With DFT (r2SCAN), we obtain for the (10-10) surface of hexagonal SnNiSc (space group P-62m, #189) (t_film = 18.5 Å) a density of states within about 0.2 eV of the Fermi level of 0.493 states/eV per atom. With hybrid DFT (HSE06), we obtain for a thin film exposing the (10-10) face of GaSc3 (thickness of about 11 Å, with substitution of the outermost Sc by Mg) a density of states within about 0.2 eV of the Fermi level of 0.604 states/eV per atom. With optB86b-vdW, we obtain for orthorhombic Mn (space group Cmcm, #63) a density of states within about 0.2 eV of the Fermi level of 1.261 states/eV per atom. Calculations on hexagonal GaZnIr (space group P-62m, #189) with hybrid DFT (HSE06) yield a density of states within about 0.2 eV of the Fermi level of 0.295 states/eV per atom.